We ran optB86b-vdW on two GaSe-type Ga2SeTe layers, Te-Ga-Ga-Se (from the bottom) on Se-Ga-Ga-Te (from the bottom), AbbA CbbC stacked (stacking order: bottom → top, anions: uppercase) (remark: not checked against measurements; sensitive to the choice of valence shells) and found that its stacking energy relative to AbbA BaaB is 7.85 meV per unit cell and its perpendicular distance between facing atomic planes of neighbouring layers is 3.475 Å.
We ran r²SCAN+rVV10 on a bilayer of GaSe-type Ga2SSe (Se-Ga-Ga-S from the bottom) on GaS midway between AbbA BaaB and AbbA CbbC stacking (sites lettered from the bottom, anions in capitals, strained to a common lattice) (remark: not checked against measurements) and found that its stacking energy relative to AbbA BaaB is 13.99 meV per unit cell, its perpendicular distance between facing atomic planes of neighbouring layers is 3.390 Å and its electrostatic potential step Δφ across the slab (vacuum above minus below) is -213.8 mV.